Simulation summary

crystal & space group & method & result \\
\hline
AlNi$_6$Sb & P4/mmm, no. 123 & r2SCAN meta-GGA & mean Bader charge (Ni) -0.40 e; mean Bader charge (Al) 2.00 e; mean Bader charge (Sb) 0.38 e \\
Rh$_4$SrAs$_3$ & P4/mmm, no. 123 & r2SCAN meta-GGA & mean Bader charge (Sr) 1.44 e; mean Bader charge (Rh) -0.21 e; mean Bader charge (As) -0.20 e \\
GaIn$_7$Sr$_2$ & P-4m2, no. 115 & r2SCAN meta-GGA & mean Bader charge (Sr) 1.42 e; mean Bader charge (In) -0.35 e; mean Bader charge (Ga) -0.37 e \\
In$_8$Ca$_{19}$N$_7$ & Fm-3m, no. 225 & r2SCAN meta-GGA & mean Bader charge (Ca) 1.35 e; mean Bader charge (In) -1.41 e; mean Bader charge (N) -2.05 e \\
MoCu$_5$Cl$_{12}$ & C2/m, no. 12 & r²SCAN+U+rVV10 & mean Bader charge (Cu) 0.94 e; mean Bader charge (Mo) 1.75 e; mean Bader charge (Cl) -0.54 e \\
PdBa$_2$As$_2$ & C2/m, no. 12 & r²SCAN+rVV10 & mean Bader charge (Ba) 1.29 e; mean Bader charge (Pd) -0.54 e; mean Bader charge (As) -1.02 e \\
Ga$_2$RuMg$_6$ & P-62m, no. 189 & r2SCAN meta-GGA & mean Bader charge (Mg) 1.45 e; mean Bader charge (Ru) -3.96 e; mean Bader charge (Ga) -2.38 e \\
ordered Rb1.5K0.5Po & P-4m2 & r²SCAN+rVV10 & mean Bader charge (Rb) 0.74 e; mean Bader charge (K) 0.78 e; mean Bader charge (Po) -1.50 e \\
Y$_3$Ca$_3$N$_5$ & P-1, no. 2 & r2SCAN meta-GGA & mean Bader charge (Ca) 1.41 e; mean Bader charge (Y) 1.89 e; mean Bader charge (N) -1.98 e \\
Pu$_2$Ra$_2$O$_7$ & Imma, no. 74 & r²SCAN+U & mean Bader charge (Ra) 1.64 e; mean Bader charge (Pu) 2.62 e; mean Bader charge (O) -1.22 e \\
Ce$_2$SiO$_4$Se & Pbcm, no. 57 & r²SCAN+U & mean Bader charge (Ce) 2.13 e; mean Bader charge (Si) 3.30 e; mean Bader charge (O) -1.57 e; mean Bader charge (Se) -1.25 e \\
NiCa$_2$Te$_4$O$_{10}$Cl$_2$ & P-1, no. 2 & r²SCAN+U & mean Bader charge (Ca) 1.66 e; mean Bader charge (Ni) 1.29 e; mean Bader charge (Te) 2.36 e; mean Bader charge (Cl) -0.73 e; mean Bader charge (O) -1.26 e \\
Sr2Pd3CuAs4 & P-4m2 & r2SCAN meta-GGA & mean Bader charge (Sr) 1.43 e; mean Bader charge (Pd) -0.42 e; mean Bader charge (Cu) 0.14 e; mean Bader charge (As) -0.43 e \\
Cr$_3$V$_9$B$_8$ & P2/m, no. 10 & r2SCAN meta-GGA & mean Bader charge (V) 1.04 e; mean Bader charge (Cr) 0.27 e; mean Bader charge (B) -1.27 e \\
Ga$_3$AgLa$_3$ & C2/m, no. 12 & r2SCAN meta-GGA & mean Bader charge (La) 1.33 e; mean Bader charge (Ag) -0.85 e; mean Bader charge (Ga) -1.05 e \\
ZnAg$_2$Pd & P4/mmm, no. 123 & r2SCAN meta-GGA & mean Bader charge (Pd) -0.34 e; mean Bader charge (Ag) -0.05 e; mean Bader charge (Zn) 0.43 e \\